Simulation summary

## ZrC [Fm3̄m, #225], fully relaxed (110)[11̄0] shear deformation
r2SCAN results
shear modulus (at small strain): 180 GPa

## CdTe [F4̄3m, #216], fully relaxed (001)[100] shear deformation
r2SCAN results
shear modulus (at small strain): 20 GPa